Simulation summary

We ran DFT (r2SCAN) on LiSc2TaN4 in Fmm2 and found that its formation energy from the elements is -1.7 eV per atom.

When Pt2Ge3 in P63/mmc is calculated with DFT (r2SCAN), the formation energy from the elements is -0.4 eV per atom.

When Na2LiGaI4 in P2/m is calculated with r2SCAN+rVV10, the formation energy from the elements is -1.1 eV per atom.

When Y2Ag4Zn3 in Fmmm is calculated with DFT (r2SCAN), the formation energy from the elements is -0.3 eV per atom.

We ran DFT (r2SCAN) on Mg2Ag3Zn2 in C2/m and found that its formation energy from the elements is -0.1 eV per atom.

When Rb2AgYF6 in P21/c is calculated with DFT (r2SCAN), the formation energy from the elements is -3.2 eV per atom.

We ran r2SCAN+rVV10 on C18H24MgN2O10 in P-1 and found that its formation energy from the elements is -0.6 eV per atom.

When C14H20N2NiO8S2 in P-1 is calculated with r2SCAN+rVV10, the formation energy from the elements is -0.5 eV per atom.

We ran DFT (r2SCAN) on Zr4NiGe in I422 and found that its formation energy from the elements is -0.5 eV per atom.

When BaSrPdGa in R3m is calculated with r2SCAN+rVV10, the formation energy from the elements is -0.5 eV per atom.

We ran DFT (r2SCAN) on NbPdSi in P21/m and found that its formation energy from the elements is -0.7 eV per atom.

When Ca2Ag3In2 in C2/m is calculated with DFT (r2SCAN), the formation energy from the elements is -0.3 eV per atom.

When Li4CuI5 in R3m is calculated with r2SCAN+rVV10, the formation energy from the elements is -1.1 eV per atom.

We ran r2SCAN+rVV10 on PdTaF6 in C2/m and found that its formation energy from the elements is -2.8 eV per atom.

When TiVW in P4/nmm is calculated with DFT (r2SCAN), the formation energy from the elements is 0.0 eV per atom.

When Hf5GaSn3 in P63/mcm is calculated with DFT (r2SCAN), the formation energy from the elements is -0.5 eV per atom.

When ScCo2RhB in P4/mmm is calculated with DFT (r2SCAN), the formation energy from the elements is -0.5 eV per atom.

When Ti3PdIn4 in P4/mmm is calculated with DFT (r2SCAN), the formation energy from the elements is -0.3 eV per atom.

When ScMoAl2 in Immm is calculated with DFT (r2SCAN), the formation energy from the elements is -0.3 eV per atom.

When CsTlHg2Cl6 in C2/c is calculated with r2SCAN+rVV10, the formation energy from the elements is -1.2 eV per atom.

We ran r2SCAN+U on Li2AcNpF8 in I-4 and found that its formation energy from the elements is -3.9 eV per atom.

When Ti8GaSb2 in C2/m is calculated with DFT (r2SCAN), the formation energy from the elements is -0.4 eV per atom.

We ran r2SCAN+rVV10 on KEuAg2Te4 in P4mm and found that its formation energy from the elements is -0.8 eV per atom.

We ran DFT (r2SCAN) on KCrOsO6 in P312 and found that its formation energy from the elements is -1.6 eV per atom.